Simulation summary

- Rb$_{2}$PbBr$_{4}$ (rubidium lead bromide) (Pbam, #55): r2SCAN+rVV10 electron occupation of the 4p subshell per rubidium atom 6.0, occupied Rb 4p band center relative to the valence band maximum -9.54 eV, electron occupation of the 6s subshell per lead atom 2.0, occupied Pb 6s band center relative to the valence band maximum -6.43 eV, electron occupation of the 6p subshell per lead atom 1.4, electron occupation of the 4p subshell per bromine atom 5.6
- LiAc2SbO6 (C2/m), 121Sb Mössbauer spectrum: r2SCAN meta-GGA chemical isomer shift of antimony with respect to InSb 8.14 mm/s, Sb Mössbauer quadrupole coupling constant e²qQ 0.33 mm/s, EFG V$_{zz}$ (Sb) -0.75 ×10²¹ V/m², η$_{Q}$(Sb) 0.45
- Na$_{3}$SiO$_{3}$(OH)·H$_{2}$O (P2$_{1}$/c, #14): r2SCAN + SOC SOC-corrected r2SCAN band gap 4.66 eV
- TlMnPaO$_{6}$ (thallium manganese protactinium oxide) (P312, #149): r2SCAN meta-GGA effective mass of conduction electrons within the a–b plane 6.7 m_e, effective mass of electrons along the crystallographic c axis 4.7 m_e
- HoPd₃S₄ (Pm3̄n, no. 223): r2SCAN meta-GGA unscreened intraband plasma energy 2.54 eV, lowest volume plasmon energy E$_{p}$ 19.71 eV, solar-weighted absorptance of an optically thick sample 62 %, daylight transmission at 10 nm thickness 34 %, mean interband ε″ (800–2500 nm) 7.4
- La3SeS2 (Immm): r2SCAN+rVV10 La 5d partial density of states at the Fermi level per eV per La atom 0.83, La 4f partial density of states at the Fermi level per eV per La atom 0.21, Se 4p partial density of states at the Fermi level per eV per Se atom 0.065, S 3p partial density of states at the Fermi level per eV per S atom 0.064
- Mn-Ni compound Mn$_{5}$Ni (Amm2, #38): r2SCAN meta-GGA magnetization M 0.0 Bohr magnetons per atom
- copper(II) phosphate (P-1, #2): r2SCAN meta-GGA bulk modulus B$_{0}$ 76 GPa